First-principles data

We ran DFT-HSE06 on hafnium substituting for indium near the interface of amorphous HfO2 on amorphous In2O3 (at a depth of 4.1 Å in amorphous In2O3 from interface 1, 6-fold coordinated by O) (remark: one site in one model; shallow levels aren't counted) and found that its thermodynamically stable charge state for all Fermi levels in the gap of amorphous In2O3 is 1 e.